CsLaTe<sub>2</sub> (R-3m), (11-20) surface plane, 7.0 Å film by HSE06 => calculated energy band gap 1.83 eV
Ag<sub>5</sub>Cu<sub>2</sub>Au (Pmm2) by HSE06 => near-Fermi-level density of states (DOS, window half-width ≈ 0.4 eV) 0.226 states/eV per atom